DFT results

With ωB97M-V//ωB97X-D3(BJ), we obtain for gaseous GaMe2F (name: fluorodimethylgallium) (remark: not checked against measurements) a first adiabatic ionization energy of 9.59 eV, an EA_adiab of 0.16 eV and an anion VDE of 1.12 eV.
Calculations on a Ge dangling bond (backed by three Ge) with N in place of the Ge near the interface of Al2O3 on Ge(001) (0.3 Å into the Ge from interface 1, the upper (001) face of Ge against Al2O3) with HISS (remark: one site in one model; shallow levels aren't counted; the defect moves or rebonds away from this site) yield a most stable defect charge state with the Fermi energy at the top of the germanium valence band of 2 e and a most stable charge state for a Fermi level at the Ge conduction-band edge of -1 e.
With DD-RSH-CAM, we obtain for a H dopant on an As site in gallium arsenide (remark: spin-orbit coupling matters here, and is left out) a transition level (0/+2) above E_v of 0.52 eV, a transition level (0/+2) below E_c of 1.05 eV, a transition level (−2/0) above E_v of 1.09 eV and a transition level (−2/0) below E_c of 0.48 eV.
Calculations on the gas-phase reaction cyclo[CH(CH(CH3)2)CH2CH2CH(CH3)CH2CH2] → cyclo[CH(CH3)CH2CH2CH(CHCH3)CH2CH2] + CH3 with r2SCAN+rVV10//PBE0-D3(BJ) (remark: not checked against measurements) yield an enthalpy change for the reaction at 298 K of 319.8 kJ mol⁻¹.
Calculations on an O atom (bonded to 1 In and 2 Ga; 2.35 Å from the defect) at an O vacancy (charge 0; the missing O was bonded to 1 In, 2 Ga and 1 Zn; nearest metals Ga at 1.5 Å, Zn at 1.7 Å, Ga at 2.4 Å, In at 2.5 Å and In at 3.5 Å) in amorphous InGaZnO4 (cooled at 270 K/ps) with LAK on r2SCAN geometries (remark: such values missed their lab check; a learned potential made the glass) yield a ¹⁷O quadrupolar coupling constant C_Q of 5.19 MHz.
With DFT (r2SCAN), we obtain for a F dopant on an O site neighboring a F interstitial defect in monoclinic zirconia in P21/c (charge 0, on the O site with 3 Zr at 2.05 to 2.16 Å) (remark: such values missed their lab check, which had only other elements) a defect-induced change in the 3d binding energy of one zirconium atom 1.9 Å from the center of the defect (initial-state model, relative to the perfect crystal) of 0.40 eV, a defect-induced change in the 3d binding energy of one zirconium atom 2.1 Å from the center of the defect (initial-state model, relative to the perfect crystal) of 0.55 eV, a defect-induced change in the 3d binding energy of one zirconium atom 2.6 Å from the center of the defect (initial-state model, relative to the perfect crystal) of 0.18 eV, a defect-induced change in the 3d binding energy of one zirconium atom 3.3 Å from the center of the defect (initial-state model, relative to the perfect crystal) of 0.10 eV and a defect-induced change in the 3d binding energy of one zirconium atom 4.8 Å from the center of the defect (initial-state model, relative to the perfect crystal) of 0.17 eV.
Calculations on a W atom (in Cl4W; bonded to 4 Cl, and to Ni and Al of the surface) of reacted WCl6 (split into Cl4W (on Al and Ni) and 2 × Cl (on Al and Ni)) on clean NiAl(110) surface (coverage 1.08 per nm²) with PBEsol ΔSCF on r2SCAN+rVV10 geometries (remark: its lab check passed, but had no case like this; its calibration, in a metal, may not carry over; other products may be lower; less sure for a transition metal in a compound) yield a W 4f7/2 BE (vs. E_F, one-point calibration to experiment) of 31.92 eV.
Calculations on ZnO (wurtzite), Mg content 33.3% of cation sites (stress-free, one quasi-random Zn32Mg16O48 cell, single domain) with DFT-PBEsol (remark: not checked against measurements) yield a stiffness tensor element c11 of 197 GPa, a stiffness tensor element c12 of 115 GPa, a stiffness tensor element c13 of 102 GPa, a stiffness tensor element c33 of 190 GPa and a stiffness tensor element c44 of 40 GPa.
Calculations on H/4H-SiC(0001) (1 ML, atop Si) with HSE06 ΔSCF on r2SCAN+rVV10 geometries yield a vacuum-referenced Si 2p3/2 XPS binding energy of the interior component at a depth of roughly 4 Å (calibrated to a single measured peak) of 105.64 eV and a vacuum-referenced C 1s XPS binding energy of the interior component at a depth of roughly 4 Å (calibrated to a single measured peak) of 288.04 eV.
With harmonic transition-state theory on RPBE//rev-vdW-DF2, we obtain for the reaction Al(C2H5)2(MeCp)* → Al(C2H5)(MeCp)* + C2H5* on Al/Sc-terminated Al3Sc(111) a decadic logarithm of the forward rate coefficient in s⁻¹ at 200 °C of 6.0, a decadic logarithm of the forward rate coefficient in s⁻¹ at 300 °C of 7.1, a decadic logarithm of the forward rate coefficient in s⁻¹ at 400 °C of 7.9, a log10 k_b (s⁻¹ per site, unit coverages) at 300 °C of 5.7 and a common logarithm of the reaction probability per molecule striking the surface from the gas at 300 °C of -12.7.
Calculations on an extra Rb atom in organosilicate glass (SiCOH) with CH2 as a quarter of its bridges (charge +1, Fermi level at mid-gap, mean over cells' lowest sites) with DD-PBE0 on r2SCAN geometries (remark: not checked against measurements; the glass is a bond-switching model) yield an incorporation energy relative to an isolated Rb atom of -2.65 eV.
Calculations on an In atom (bonded to 6 O at 2.10 to 2.34 Å) in amorphous InGaZnO_x (In/Ga/Zn molar ratio 3/1/1) (defect-free, quenched sample 3) with HSE06 on r2SCAN geometries (remark: such values missed their lab check, which had only other elements; a learned potential made the glass; the sign means little, as η is near 1) yield a C_Q(¹¹⁵In) of -155 MHz.
Calculations on off-center substitutional Cl at the Al site in CaAl4 in I4/mmm (the 4d Al site) with RPBE + defect scattering theory (remark: not checked against measurements) yield an average residual resistivity per at.% over crystal directions, dilute limit of 39.9 μΩ cm per at.%.
With detailed balance with unit sticking on rev-vdW-DF2, we obtain for BHBr2 adsorbed on Mo(110) (remark: this method missed its lab check on binding energies; some starts fell apart, so it may be short-lived) a lg(k_des/s⁻¹) at T = 200 °C of -12.0, a lg(k_des/s⁻¹) at T = 300 °C of -7.0 and a lg(k_des/s⁻¹) at T = 400 °C of -3.5.
With hybrid DFT (HSE06), we obtain for O vacancy with 2 added F atoms near the amorphous HfO2/amorphous InGaZn4O7 interface (2.7 Å into the amorphous InGaZn4O7 from interface 1) (remark: one site in one model; includes a wider rearrangement of the stack; a lower structure may be missing; not checked against measurements) an E_bind(2 F) referenced to free atoms, positive for binding, at E_F = E_V of a-InGaZn4O7 of 3.88 eV, a total energy gain from adding 2 free F atoms, with the Fermi level in the middle of the gap of amorphous InGaZn4O7 of 6.36 eV and a total binding energy with respect to 2 isolated F atoms (positive = stable), Fermi level at the a-InGaZn4O7 conduction band edge of 8.83 eV.
With PBEsol on r2SCAN geometries, we obtain for Mg migration by the interstitial mechanism in TiSi2 in Fddd (axes a < b < c) (remark: not checked against measurements; a lower, disordered structure isn't counted) an activation energy for migration in the [101] direction of 0.51 eV, a migration barrier in all three dimensions of 0.97 eV, a transition-state solution energy of Mg, highest saddle, vs. elemental bulk Mg of 4.54 eV, a true interstitial energy above the ground-state configuration on a host lattice site of 0.42 eV and an E_m for the direct interstitial mechanism, solute never residing on a host site of 0.92 eV.
Calculations on the gas-phase dissociative ionization e⁻ + GeHI3 → GeHI2 + I⁺ + 2 e⁻ with r2SCAN-D4//ωB97X-D3(BJ) (remark: not checked against measurements) yield a thermodynamic threshold energy at 0 K of 12.81 eV.
Calculations on the gas-phase reaction SbMe2Cl → SbMe2 + Cl with CCSD(T)//PBE0-D3(BJ) yield a bond dissociation enthalpy (BDE) at 298 K of 339.2 kJ mol⁻¹.
With DFT (r2SCAN), we obtain for interstitial hydrogen close to the interface between Al2O3 and Al0.25Ga0.75N(0001) (5.0 Å into the Al0.25Ga0.75N from interface 2, the N face, (000-1), of Al0.25Ga0.75N against Al2O3, bonded to 1 Ga + 1 N at charge +1, bonded to 1 Al + 2 Ga at charge -1) (remark: one site in one model; shallow levels aren't counted) a thermodynamically stable charge state for E_F at the Al0.25Ga0.75N valence band maximum of 1 e and a stable defect charge state at E_F = E_C of Al0.25Ga0.75N of -1 e.
With PBE0-D3(BJ)//ωB97X-D3(BJ), we obtain for the gas-phase dissociative ionization e⁻ + SnCpMe3 → SnCpMe2⁺ + CH3 + 2 e⁻ (remark: not checked against measurements) a thermodynamic threshold energy at 0 K of 8.66 eV.
With scalar-relativistic r2SCAN, we obtain for the As–Cs pair (neutral atoms, isolated) (lowest electronic state found, the interaction energy over the bare nuclei's repulsion) (remark: not checked against measurements) a screening function at an interatomic distance of 1.3 Å of 0.00339, a screening function at an interatomic distance of 1.4 Å of 0.00250, a screening function at an interatomic distance of 1.5 Å of 0.00182, a screening function at an interatomic distance of 1.6 Å of 0.00130, a screening function at an interatomic distance of 1.8 Å of 0.000645 and a screening function at an interatomic distance of 2 Å of 0.000297.
Calculations on TaI4(ads) → TaI3(ads) + I(ads) on Al-terminated Al3Ta(110) with r2SCAN+rVV10//rev-vdW-DF2 (remark: the same calculation in rev-vdW-DF2 missed its lab check) yield an activation energy from the adsorbed reactant of 0.12 eV.
Calculations on rutile TiO2 with 2 Sc for Ti and 2 Ta for Ti in 8 formula units (lowest arrangement found, stress-free, space group Imma, the ideal rutile cell's axes a ≤ b) with DFT (LDA) (remark: not checked against measurements; functionals disagree on whether it's polar; undoped rutile TiO2 comes out much too soft; includes local shifts around the defects) yield an ionic polarization calculated from formal charges of 0.0 μC cm⁻².
Calculations on the reaction SiOF(OH)(g) + e⁻ → SiF(OH)⁺(g) + O(g) + 2e⁻ with r2SCAN-D4//ωB97X-D3(BJ) (remark: not checked against measurements) yield a thermodynamic threshold energy at 0 K of 15.22 eV.